Calculated properties

Formula & Case & Theory & Remark & O K-edge σ$_{abs}$ at peak 1 of 3 [Mb] & O K-edge XAS intensity at the top of peak 2 of 3 (as a cross section) [Mb] & Peak absorption cross section σ$_{peak}$ at the oxygen K edge (3rd peak out of 3) [Mb] \\
\hline
amorphous oxide of In and Ga in the atomic ratio 3:1 & O atom (neighbours Ga at 1.84 Å (which has 4 O), In at 2.11 Å (5 O), In at 2.21 Å (6 O); 2.57 Å from the defect) at an O vacancy (charge 0; the missing O was bonded to 2 In and 2 Ga; nearest metals Ga at 1.8 Å, In at 1.9 Å, Ga at 2.2 Å, In at 2.7 Å and Ga at 3.3 Å), broadening of 1 eV, energy axis shifted so the ZnO peak matches experiment & LAK with a full core hole on r2SCAN geometries & not checked against measurements; a learned potential made the glass; it may ionize in a larger cell & 1.20 & 0.70 & 0.47 \\
amorphous In-Ga-Zn-O (In:Ga:Zn = 4:1:1) & O atom (of a hydroxyl; neighbours Zn at 2.05 Å (which has 4 O), In at 2.16 Å (6 O), In at 2.16 Å (6 O); H at 1.015 Å; 1.01 Å from the defect) at interstitial H (charge +1; as a hydroxyl; nearest metals Zn at 2.2 Å, Zn at 2.3 Å, In at 2.7 Å, In at 2.7 Å and In at 2.8 Å), broadening of 1 eV, energy axis shifted so the ZnO peak matches experiment & r2SCAN with half a core hole & not checked against measurements; a learned potential made the glass; includes a lasting rearrangement of the glass & 0.54 & 0.94 & 1.48 \\